At the r2SCAN+rVV10 on rescaled r2SCAN geometries level, chlorine trapped by the nitrogen vacancy in VN (vanadium mononitride) (#187) (Cl neighbouring 6 V and 8 N, vacancy creation included, Cl from HCl precursor giving off H2, N removed to its elemental phase) (remark: not checked against measurements) shows a solution energy (without zero-point energy) of 5.15 eV and a solution energy (with zero-point energy from r2SCAN) of 5.19 eV.

According to optB86b-vdW on r2SCAN geometries, Sn at the Pt position in PtAl2 (platinum dialuminide) (#225) (remark: not checked against measurements) has a solution energy (against bulk Sn and bulk Pt) of 2.76 eV.